According to HSE, BiInTa2O8 (P-1, no. 2) has a theoretical min. direct gap of 4.48 eV and a theoretical energy gap including spin-orbit interaction of 4.28 eV. At the r²SCAN level, ScCoGa3 (Pm-3m, no. 221) shows a net transport spin polarization along the majority-spin direction of -29 %, a smallest principal value of the plasma frequency tensor of 2.54 eV, a ħω_p (largest principal component) of 2.54 eV, a ρλ product of 27.0 10⁻¹⁶ Ω m², a best-axis ρλ product of 27.0 10⁻¹⁶ Ω m² and a ρλ along the worst axis of 27.0 10⁻¹⁶ Ω m². At the Boltzmann equation in the hybrid HSE06 level, chalcopyrite zinc germanium diphosphide (I-42d, no. 122) (temperature: 300) shows a direction-averaged lattice thermal conductivity κ_lat at 300 K from the HSE06 phonon BTE of 40.89 W m⁻¹ K⁻¹, a phonon thermal conductivity κph in the direction where it is lowest, from the Boltzmann equation with HSE06 at 300 K of 40.29 W m⁻¹ K⁻¹, a max/min LTC anisotropy at 300 K (DFT-HSE06 + BTE) of 1.04, a mean frequency-normalised phonon linewidth at 300 K from HSE06 Boltzmann transport of 0.73 % and a wave-like tunneling fraction of κL at 300 K from the Boltzmann transport equation with HSE06 of 0.45 %. As measured, it has a thermal conductivity of 36 W/(m K) (chalcopyrite, single crystal). At the phonons at Γ and the response to a field (r2SCAN) level, Ga2GeTe (I-42d, no. 122) shows a static dielectric constant used in AMSET of 16.5 and an effective polar optical phonon energy ħω_po of 22 meV. At the phonons at Γ and the response to a field (r2SCAN+rVV10) level, chalcopyrite BeSnP2 shows a static dielectric constant used in AMSET of 11.7 and an effective polar optical phonon energy ħω_po of 40 meV. At the r²SCAN level, L12-ordered Fe3Pt shows a ρ_calc of 11.46 g/cm^3, an E_hull (compound itself excluded from the hull) of 52 meV/atom, a cohesive energy per atom of 5.07 eV atom⁻¹ and a total density of states (TDOS) at EF of 0.93 per eV per atom. According to HSE, YGa3N4 (Cm) has a formation energy of -0.66 eV atom⁻¹. At the r²SCAN level, Mo2OsB2 (Pnnm, no. 58) shows a root-mean-square band velocity at EF of 3.24 10⁵ m/s, an ωp,a of 3.21 eV, a ħω_p,b of 3.70 eV and a ħω_p,c of 4.33 eV.